{"compound": "wurtzite cadmium monosulfide", "system": "point defect Lu_{Cd}, sublattice concentration 1/18", "method": "DFT-HSE06", "remark": "doubtful", "substitutional energy [eV]": -1.7}
{"compound": "δ-Pd2Al3", "space_group": "P-3m1", "system": "point defect Fe_{Al} (11-fold site), sublattice concentration 1/18", "method": "MACE-MPA-0 (machine-learned potential)", "substitutional energy [eV]": 1.8}